First-principles data

Calculations on TlTaOI4 (space group C2) with r2SCAN+rVV10 shifted to the HSE06 gap yield a refractive index along the b axis at 589 nm of 2.92, a refractive index n at 589 nm for polarisation normal to (100) of 3.61 and a refractive index along the c axis at 589 nm of 4.09.
Calculations on Pd3Pt12Cu (space group P4/mmm) with DFT-r2SCAN yield a DOS(EF) of 1.42 per eV per atom.
Calculations on FeCoSb6 (space group C2/m) with DFT-r2SCAN yield an occupation n_5p per Sb atom of 3.3 and a DOS-weighted average of E − EF over occupied Sb 5p states of -2.98 eV.
Calculations on PdPt9In2 (space group P4/mmm) with DFT-r2SCAN yield a plasma frequency of 3.76 eV, a Fermi velocity vF (rms) of 2.91 ×10⁵ m/s, a ρ0λ product of 11.2 ×10⁻¹⁶ Ω m², a ħω_p,min of 3.17 eV, an ωp,max of 4.02 eV and a product of resistivity and electron mean free path along the most favourable axis of 10.0 ×10⁻¹⁶ Ω m².
With r2SCAN+rVV10, we obtain for BeSiSb2 (space group I-42d) an elastic modulus c11 of 108 GPa, an elastic modulus c12 of 42.7 GPa, an elastic modulus c13 of 41.4 GPa, an elastic modulus c33 of 109 GPa, an elastic modulus c44 of 54.6 GPa and an elastic modulus c66 of 55.4 GPa.
Calculations on La3WO7 (space group P21/m) with r2SCAN+U yield an occupation n_5d per La atom of 1.1, a VBM-referenced center of mass of the occupied La 5d partial DOS of -4.17 eV, an occupation n_4f per La atom of 0.2, a VBM-referenced center of mass of the occupied La 4f partial DOS of -3.14 eV, an occupation n_5d per W atom of 3.2 and a VBM-referenced center of mass of the occupied W 5d partial DOS of -5.10 eV.
With DFT-r2SCAN, we obtain for La3Rh7Ir2 (space group R-3m) a plasma frequency of 3.27 eV, a Fermi velocity vF (rms) of 2.69 ×10⁵ m/s, a ρ0λ product of 13.6 ×10⁻¹⁶ Ω m², a ħω_p,min of 2.96 eV, an ωp,max of 3.41 eV and a product of resistivity and electron mean free path along the most favourable axis of 12.8 ×10⁻¹⁶ Ω m².
Calculations on Hf2Pt9Ag (space group P4/mmm) with DFT-r2SCAN yield a DOS(EF) (with SOC) of 0.70 per eV per atom.
With DFT-r2SCAN, we obtain for LaAuAsF (space group P4/nmm) an occupation n_5d per La atom of 1.6, a DOS-weighted average of E − EF over occupied La 5d states of -4.24 eV, an occupation n_4f per La atom of 0.2, a DOS-weighted average of E − EF over occupied La 4f states of -3.00 eV, an occupation n_5d per Au atom of 9.7 and a DOS-weighted average of E − EF over occupied Au 5d states of -4.86 eV.
With r2SCAN with spin–orbit coupling, we obtain for CsMg4AsP2 (space group P4/mmm) a spin splitting of the valence band of 0.00 meV, a linear spin-splitting coefficient for holes of 0.00 eV Å, a conduction-band spin splitting of 0.00 meV and a linear spin-splitting coefficient of the conduction band of 0.00 eV Å.
With DFT-r2SCAN, we obtain for Y3Mg4S8 (space group C2/m) an unscreened Drude plasma energy of 2.55 eV, an unscreened plasma energy (minimum over polarisation directions) of 1.48 eV, a lowest plasmon energy ħω_pl of 1.27 eV, an onset of interband transitions of 3.77 eV, an energy width of the transparent range above the plasmon of 2.51 eV and a solar absorptance αs (opaque) of 78 %.
Calculations on Pd5Cu (space group Cmmm) with DFT-r2SCAN yield a normalized volume derivative of the magnetic moment, (V/M)(dM/dV) of 11.5 and a bulk modulus of 179 GPa.
Calculations on Ba5Si2Bi (space group I4/mcm) with DFT-r2SCAN yield an electron count per formula unit in the interstitial region of 0.19.
With DFT-r2SCAN, we obtain for La2Al2Ge (space group Cmcm) a normalized volume derivative of the magnetic moment, (V/M)(dM/dV) of -0.12 and a bulk modulus of 66.7 GPa.
Calculations on LiMnInCl4 (space group P21/m) with r2SCAN+U+rVV10 yield an E above hull of 81 meV atom⁻¹ and a theoretical density of 3.16 g/cm^3.
With r2SCAN+rVV10, we obtain for RbMgCl3 (space group P63/mmc) an effective mass of holes in the a–b plane of 1.6 mₑ and a hole effective mass along the c axis of 2.9 mₑ.